First-principles data

Compound & Space group & System & Theory & Remark & Result \\
\hline
platinum (Pt) & Fm-3m & brittle cleavage parallel to the (110) crystallographic plane, cut between atomic planes 1.39 Å apart & r2SCAN & a lower, probably false magnetic state was set aside & tensile stress across the cleavage plane when rigidly opened by 1.4 Å 17.3 GPa; tensile stress across the cleavage plane when rigidly opened by 1.9 Å 10.0 GPa; tensile stress across the cleavage plane when rigidly opened by 2.6 Å 4.19 GPa; tensile stress across the cleavage plane when rigidly opened by 3.6 Å 0.92 GPa \\
gas-phase dissociative electron attachment e⁻ + Mo(O)EtCl → Mo(O)Et⁻ + Cl & - & - & B2GP-PLYP-D3(BJ)//ωB97X-D3(BJ) & not checked against measurements; a ground state's spin is unsure; spin-contaminated & reaction threshold energy from thermochemistry at 0 K 3.85 eV \\
gaseous Zr(OMe)4(CO)⁺ & - & doublet, cation of: carbonyltetramethoxozirconium & ωB97X-D3(BJ) & - & maximum Hirshfeld spin population on a single methoxide ligand 0.96; Hirshfeld spin population of the CO ligand 0.00 \\
Ir(111), with a quarter layer of O in fcc hollows (2×2) & - & Si atom (in SiH2; bonded to 2 H, and to O and Ir of the surface) of reacted SiH4 (split into SiH2 (on Ir and O) and 2 × H (on Ir)), coverage 0.98 per nm² & r2SCAN ΔSCF on r2SCAN+rVV10 geometries & not checked against measurements; other products may be lower & Si 2p3/2 CLS relative to Si coordinated to 4 H in an isolated SiH4 molecule, with the pre-adsorption surface work function added -1.36 eV; initial-state Si 2p3/2 CLS vs Si bonded to 4 H in SiH4(g), after adding Φ of the adsorbate-free surface 1.66 eV; core-hole screening part of ΔEB(Si 2p3/2) relative to Si coordinated by 4 H in SiH4(g), with the adsorbate-free work function Φ added -3.02 eV \\
gaseous (tert-butylimido)tris(diethylamido)tantalum (Ta(NtBu)(NEt2)3) & - & C atom (bonded to N and 3 C), isolated molecule & RPBE ΔSCF on r2SCAN+rVV10 geometries & its lab check passed, but lacked some of these elements & vacuum-referenced C 1s core-level binding energy calibrated against one experimental peak 290.74 eV; ΔBE(C 1s) vs. gas-phase CH4 (reference C bonded to 4 H) -0.10 eV \\
H interstitial near the amorphous SiO2/amorphous InGaZnO4 interface & - & 5.7 Å into the amorphous SiO2 from interface 1, bonded to 1 O at charge +1, bonded to 1 Si at charge -1 & HSE06 & one site in one model; shallow levels aren't counted; its depth differs with its charge & q for E_VBM ≤ EF ≤ E_CBM in a-InGaZnO4 1 e \\
T-phase (P42/nmc) Hf0.5Zr0.5O2 (001) film with 6 layers of metal ions and vacuum on both sides & - & indexed on a 3.6 × 3.6 × 5.2 Å cell, Hf and Zr in alternate planes, with 1 H2O taken up on each face per 26 Å² cell & LDA on r2SCAN+rVV10 geometries & the same calculation in r2SCAN+rVV10 missed its lab check; the film left that phase as it relaxed, and what it became depends on the search & reaction energy per H2O taken up by the bare film (negative if exothermic) -2.481 eV \\
a single Cu adatom on Mo(110) with Pd in a quarter of its top layer & - & - & RPBE & the same calculation in r2SCAN+rVV10 missed its lab check on metal adatoms; the added element's arrangement is assumed & Eb of the adatom relative to the free atom (negative = bound) -2.892 eV \\
unsupported 6-cation-layer (001) slab cleaved from ferroelectric o-HfO2 (Pca21) & - & polar axis c, 1×2 cell, with 1 × (F⁻ added on the positive face and O replaced by F on the negative face) per 52 Å² cell & r2SCAN+rVV10 & not checked against measurements & cation layer 1–2 spacing (numbering from the +P face) 2.472 Å; cation layer 2–3 spacing (numbering from the +P face) 2.562 Å; cation layer 3–4 spacing (numbering from the +P face) 2.534 Å; cation layer 4–5 spacing (numbering from the +P face) 2.556 Å; cation layer 5–6 spacing (numbering from the +P face) 2.534 Å \\
RuCl3(NH2)⁺ → Cl⁺ + RuCl2(NH2) in the gas phase & - & - & ωB97M-V//ωB97X-D3(BJ) & not checked against measurements & dissociation energy D_0 6.45 eV \\
MoCl4* + SiCl3* -> MoCl3* + SiCl4* on Si-terminated tetragonal MoSi2 (112) & - & - & harmonic transition-state theory on rev-vdW-DF2 & this method missed its lab check on barriers; the surface itself rearranges; only an estimate, as no saddle converged & common logarithm of the rate constant of the forward reaction in s⁻¹ per site, at 200 °C and unit coverages -0.7; common logarithm of the rate constant of the forward reaction in s⁻¹ per site, at 300 °C and unit coverages 1.6; common logarithm of the rate constant of the forward reaction in s⁻¹ per site, at 400 °C and unit coverages 3.2; log10 of the reverse rate constant in s⁻¹ at 300 °C, per site at unit coverages -4.1 \\
low-density amorphous structure of InGaZnO4 at 5.24 grams per cubic centimetre & - & Ga atom (neighbours O at 1.84, 1.84, 1.90 and 1.92 Å; nearest metal Zn at 3.02 Å; 4.48 Å from the defect) at an O vacancy (charge +1; the missing O was bonded to 1 In and 3 Zn; nearest metals In at 1.9 Å, Zn at 2.3 Å, Zn at 2.3 Å, Zn at 2.5 Å and Ga at 3.8 Å) & HSE06 on r2SCAN geometries & not checked against measurements; a learned potential made the glass; this method's Ga and In couplings were 30 to 70% too small in two measured radicals; the isotropic part lacks core polarization; this form is never the stable one in HSE06 & isotropic component of the ⁶⁹Ga hyperfine coupling tensor 103 MHz; principal hyperfine parameter Aii(⁶⁹Ga), smallest by absolute value 99.0 MHz; intermediate-magnitude principal value of the ⁶⁹Ga hyperfine tensor 99.0 MHz; principal ⁶⁹Ga hyperfine coupling constant of largest magnitude 109 MHz \\
methylated amorphous SiO2 with 2.8 Si-CH3/nm² and 1.4 OH/nm² (model of SiOCH) & - & reaction O-H* + Ru(EtCp)2 → O-Ru(EtCp)* + EtCpH (Ru(EtCp)2 = bis(ethylcyclopentadienyl)ruthenium) at a full inhibitor layer of bis(dimethylamino)dimethylsilane (bound by SiMe2(NMe2)2 + H* → SiC4H12N* + C2H7N; 0.7 per nm²), 1.45 nm² cell & r2SCAN+rVV10 & an unconfirmed saddle; one patch of a glass that a learned potential made; the slab may have a lower form & Bader charge of the reacting O atom at the transition state -1.45 e; Bader charge of the reacting H atom at the transition state 0.42 e; Bader charge of the reacting Ru atom at the transition state 0.81 e; Bader charge of the reacting C atom at the transition state -0.19 e \\
amorphous Si3N4 surface with 4.3 NH2 nm⁻² and 4.3 NH nm⁻² & - & reaction N-H* + MoCl5 → N-MoCl4* + HCl at a full inhibitor layer of butylamine (bound by BuNH2 → C4H11N*; 1.7 per nm²), 1.16 nm² cell & r2SCAN+rVV10 & not checked against measurements; its edge-sharing tetrahedra may be unusually reactive; one patch of a glass that a learned potential made; the slab has a lower form & reaction energy from the separated reactants to the adsorbed products -1.90 eV \\
W & Im-3m & B migration by the interstitial mechanism, path: the lowest for long-range travel & PBEsol & - & migration barrier 1.63 eV \\
AbA CaC AbA CaC AbA-stacked 5-layer MoS2 & - & sites lettered from the bottom, anions in capitals & LDA & not checked against measurements & fixed lattice constant (a = a_monolayer) 3.120 Å; dipole potential step (upper vacuum relative to lower vacuum) 0.0 mV; out-of-plane 2D polarisation (positive upwards) 0.000 pC/m \\